Simulation summary

BH adsorbed on Ir(100) by RPBE//rev-vdW-DF2 (remark: the same calculation in rev-vdW-DF2 missed its lab check) => formation energy ΔE_f with respect to gaseous BH₃ and H₂ -2.34 eV
beta-gallium sesquioxide, Se replacing O, charge +3, spin 1/2, on the O site with 3 Ga at a mean 1.91 Å, about C1 symmetry, nucleus: Ga with 5 O at 1.88 to 2.02 Å and 1 Se at 2.89 Å, 2.89 Å from the atom with the most spin by r2SCAN on HSE06 geometries (remark: this charge is never the stable one; the isotropic part lacks core polarization; in a test radical the isotropic part was over 25% off the all-electron value) => isotropic hyperfine parameter a(⁶⁹Ga) -16.3 MHz, ⁶⁹Ga anisotropic hyperfine parameter b (A∥ = a + 2b) 1.14 MHz
amorphous tin zinc oxide (Sn:Zn = 1:2 in atomic ratio) with interstitial hydrogen, mean over O sites coordinated by 2 Sn and 2 Zn by r2SCAN meta-GGA (remark: a learned potential made the glass; not checked against measurements) => ΔE_site relative to the average oxygen site (charge +1) 0.29 eV
gaseous Ni(OH)(acac), name: (acetylacetonato)(hydroxo)nickel by G0W0@ωB97X-D3(BJ)//ωB97X-D3(BJ) (remark: not checked against measurements) => negative of the energy of occupied level 1 relative to vacuum, counted from the highest, degenerate levels grouped 9.1 eV, negative of the energy of occupied level 2 relative to vacuum, counted from the highest, degenerate levels grouped 9.1 eV, negative of the energy of occupied level 3 relative to vacuum, counted from the highest, degenerate levels grouped 9.4 eV, negative of the energy of occupied level 4 relative to vacuum, counted from the highest, degenerate levels grouped 10.4 eV, negative of the energy of occupied level 5 relative to vacuum, counted from the highest, degenerate levels grouped 10.4 eV, negative of the energy of occupied level 6 relative to vacuum, counted from the highest, degenerate levels grouped 10.5 eV
h-boron nitride, O–H defect pair (O_{N}–Hᵢ), at the experimental lattice parameters, charge state 0 by r2SCAN meta-GGA (remark: such values missed their lab check) => N 1s ΔBE (initial state, defective minus perfect crystal, 2-atom average at 2.2 Å from the defect center) -0.54 eV, N 1s ΔBE (initial state, defective minus perfect crystal, 2-atom average at 2.6 Å from the defect center) 0.30 eV, N 1s ΔBE (initial state, defective minus perfect crystal, 2-atom average at 3.0 Å from the defect center) 0.36 eV, defect-induced change in the 1s binding energy of one nitrogen atom 3.2 Å from the center of the defect (initial-state model, relative to the perfect crystal) -0.20 eV
amorphous multicomponent oxide with In, Ga and Zn cations in a mole ratio of 1:1:4, Zn atom (bonded to 4 O at 1.91 to 2.08 Å), pristine, quenched model 5 by r2SCAN with semicore states (remark: such values missed their lab check; a learned potential made the glass) => C_Q(⁶⁷Zn) 24.9 MHz
Hf (P63/mmc), Cr migration by the interstitial mechanism by PBEsol on r2SCAN geometries => μ(Cr) in the lowest-energy state 0 Bohr magnetons
amorphous multicomponent oxide with In, Ga and Zn cations in a mole ratio of 1:3:6, O atom (bonded to 1 Ga and 3 Zn at 1.94 to 2.22 Å), pristine, quenched model 5 by r2SCAN with semicore states (remark: such values missed their lab check; a learned potential made the glass) => ¹⁷O quadrupole coupling C_Q (eQV_zz/h) 3.22 MHz